DFT results

Within PW91, ZrTaC2 [R-3m] (+4.5% shear strain between [1-100] and [0001]) is found to have a DOS within ~0.2 eV of E_F of 0.279 states/eV per atom and an average band velocity magnitude at E_F of 7.209 10⁵ m/s. Within LDA (VWN), Ni5Co2 [Immm] (uniaxial strain ∥ [100]: +2%) is found to have a DOS within ~0.2 eV of E_F of 1.314 states/eV per atom, a spin polarization near E_F of -74.45 % and a maximum local spin moment of 1.645 μB. Within LAK, MoTiNbN3 [Amm2] (+0.8% equibiaxial strain in (001)) is found to have a DOS within ~0.2 eV of E_F of 0.079 states/eV per atom. RePtS4 [P2/m] was studied in rev-vdW-DF2, where its DOS within ~0.2 eV of E_F equals 0.549 states/eV per atom.